Simulation summary

| compound | symmetry | functional | volume [Å³ per atom] |
|---|---|---|---|
| monoclinic Be₂Te₃Zn | Cc, #9 | r²SCAN | 24.5 |